We ran PET-OMAD-S (machine-learned potential) on tetragonal Cu₄Si (space group I4/m) and found that its arithmetic mean of the Voigt and Reuss shear moduli is 45.11 GPa, its isotropic Young's modulus in the Voigt–Reuss–Hill (VRH) scheme is 122.8 GPa, its elastic stiffness coefficient c11 is 202.2 GPa, its elastic stiffness coefficient c12 is 119.5 GPa, its elastic stiffness coefficient c13 is 129.0 GPa and its elastic stiffness coefficient c33 is 173.2 GPa.